a-InGaZnO4, 15 O atoms (those within 4 Å of the defect) at an O vacancy holding two H (charge 0; as two H on metals; the missing O was bonded to 3 In and 1 Zn; nearest metals In at 1.8 Å, Zn at 2.0 Å, In at 2.2 Å, In at 2.6 Å and Ga at 3.5 Å)
functional: r²SCAN
remark: not checked against measurements; a learned potential made the glass; includes a lasting rearrangement of the glass
average initial-state O 1s core-level binding energy shift relative to the same atoms in the defect-free structure: -0.08 eV

zinc blende Si0.5Ge0.5, C diffusing interstitially, an ordered alloy, path: the lowest for long-range travel, charge 0
functional: r²SCAN
remark: not checked against measurements
E_m: 0.90 eV
volume of migration, defined as +∂E_m/∂p: -3.0 Å3
strain derivative of the migration barrier for biaxial strain in the (001) plane (tensile positive), minimum over orientations: -91 meV/%
highest slope of migration energy vs. tensile biaxial strain in the (001) plane among hop orientations: 116 meV/%
(∂E_m/∂ε)_min over orientations, uniaxial stress along [110], tension positive: -63 meV/%
largest (most positive) strain coefficient of the migration energy among orientations, under uniaxial tension along [110]: 99 meV/%